Simulation summary

Formula, Symmetry, Functional, Result
ordered Ba0.5Ca0.5CO3, P2_1/m, DFT-r2SCAN, "C rms displacement from equilibrium along a, ⟨u_a²⟩^(1/2), at 298 K 0.088 angstrom; rms vibrational amplitude of C in the b direction at 298 K 0.094 angstrom; 298 K rms displacement ⟨u_c²⟩^(1/2) of carbon atoms 0.096 angstrom; O rms displacement from equilibrium along a, ⟨u_a²⟩^(1/2), at 298 K 0.112 angstrom; rms vibrational amplitude of O in the b direction at 298 K 0.115 angstrom; 298 K rms displacement ⟨u_c²⟩^(1/2) of oxygen atoms 0.129 angstrom"
huntite-type yttrium gallium borate, -, DFT-r2SCAN, 298 K rms displacement ⟨u_c²⟩^(1/2) of yttrium atoms 0.076 angstrom; u_rms of Y perpendicular to c at 298 K 0.079 angstrom; 298 K rms displacement ⟨u_c²⟩^(1/2) of gallium atoms 0.066 angstrom; u_rms of Ga perpendicular to c at 298 K 0.061 angstrom; 298 K rms displacement ⟨u_c²⟩^(1/2) of boron atoms 0.077 angstrom; u_rms of B perpendicular to c at 298 K 0.064 angstrom